First-principles data

With transition-state theory on HSE06-D3(BJ)//r2SCAN+rVV10, we obtain for the reaction C6H6O3P* + H* → C6H6 + HO3P* at a full inhibitor layer of phenylphosphonic acid (bound by PhPO3H2 + OH* → PC6H5O3* + H* + H2O; 3.3 per nm²) on amorphous HfO2 with 6.7×10¹⁴ OH/cm² (1.19 nm² supercell) (remark: r2SCAN+rVV10 missed its lab check on layers' densities and losses; one patch of a glass that a learned potential made; other bonds change too; the loss may only thin the layer) a log₁₀ of the net reaction rate per surface site (s⁻¹) at 150 °C, side reactions ignored of -19.7, a log₁₀ of the net reaction rate per surface site (s⁻¹) at 250 °C, side reactions ignored of -13.4, a log₁₀ of the net reaction rate per surface site (s⁻¹) at 350 °C, side reactions ignored of -9.2 and a log₁₀ of the net reaction rate per surface site (s⁻¹) at 450 °C, side reactions ignored of -6.1.